the gas-phase ligand exchange Al(CH3)2Cl + Al(N(CH3)2)3 → Al(N(CH3)2)(CH3)Cl + Al(N(CH3)2)2(CH3) by PBE0-D3(BJ)//ωB97X-D3(BJ) (remark: not checked against measurements) => ΔrH(298 K) -12.5 kJ/mol
gas-phase reaction NiBr2 + SiH4 → NiHBr + SiH3Br by CCSD(T)//PBE0-D3(BJ) (remark: not checked against measurements; the program warned about an electronic state) => ΔH_rxn at 298 K 80.8 kJ/mol